Computed values

formula  symmetry  method  result
Sr2MgRh4Ga3  P-4m2  r²SCAN  volume-specific absorption cross-section σ_abs/V of a small sphere in H₂O (400–700 nm) 20 μm²/μm³; volume-specific absorption cross-section σ_abs/V of a small sphere in H₂O (700–1350 nm) 5.4 μm²/μm³
orthorhombic Ni₂SnTb₂  Immm  r²SCAN  unscreened plasma energy of the conduction electrons 3.61 eV; smallest principal Drude plasma energy ħω_p 2.96 eV; lowest plasmon energy ħω_pl 14.15 eV; localized surface plasmon resonance quality factor −ε1/ε2 at 633 nm 0.07; opaque-surface solar absorptance α_sol 44 %; VLT (10 nm film) 25 %
MnPdRuO6  C2/c  r2SCAN+U  Vzz(Mn) -2.44 ×10²¹ V/m²; (Vxx − Vyy)/Vzz at the Mn site 0.67; magnitude of the Mn quadrupole coupling constant 19.4 MHz; highest NQR transition frequency for Mn 5.43 MHz; Vzz(Ru) 2.56 ×10²¹ V/m²; (Vxx − Vyy)/Vzz at the Ru site 0.75
orthorhombic Br₅Fr₄Rb  Immm  r2SCAN + SOC  VB spin splitting 0.00 meV; α (VB spin splitting) 0.00 eV Å; spin splitting ΔCB 0.00 meV; spin-splitting coefficient α for conduction electrons 0.00 eV Å
orthorhombic CuNY₃  Cmcm  r²SCAN  C11 161 GPa; C12 53.6 GPa; C13 54.0 GPa; C22 136 GPa; C23 50.0 GPa; C33 134 GPa
rhombohedral Cl₆InKPb₂  R3  r²SCAN  r2SCAN band gap without spin-orbit coupling 3.16 eV
tetragonal B₂CoMn₂  P4/mbm  r²SCAN  C11 417 GPa; C12 94.0 GPa; C13 153 GPa; C33 350 GPa; C44 202 GPa; C66 160 GPa
tetragonal CaNi₄P₂  P4₂/mnm  r²SCAN  reflectivity (450 nm) 46 %; reflectivity (550 nm) 51 %; reflectivity (633 nm) 55 %; reflectivity (650 nm) 56 %